Calculated properties

* HfCoAl (P-62m), (10-10) surface, 5.9 Å film: SCAN+rVV10 electron work function 3.7 eV